First-principles data

Crystal; System; Method; Shortest hydrogen bond (O-H···Cl, from the surface's H to the acceptor) [Å]; Largest change in Si-Cl bond length on adsorption [Å]
SiMe3Cl adsorbed on α-cristobalite SiO2(101) with 4.9 single silanols per nm²; coverage 0.61 per nm², intact; r2SCAN+rVV10; 2.29; 0.051